Simulation summary

We ran r²SCAN molecular dynamics on the recoil ejection of HfF from the surface of hydroxylated monoclinic HfO2(001), with 7.6 bridging OH per nm², then modified (OH replaced by F: 5.7 per nm²) (kick along the outward normal to the group HfF as a whole with ligands that it shared with its neighbours, which has 4 Hf-O, 1 Hf-F and 1 F-Hf bonds to the surface and whose Hf lies 1.16 Å below the highest atom, 1.06 nm² cell at 0 K, one trajectory after a recoil of 16.4 eV, the departing fragment being the kicked atoms with any ligands that hung on them, less any that have broken away) (remark: may be off, as the trajectory didn't conserve energy well) and found that its rise of the departing fragment (at 161.8 fs) is 3.51 Å and its rise of the departing fragment (at 223.3 fs) is 4.00 Å.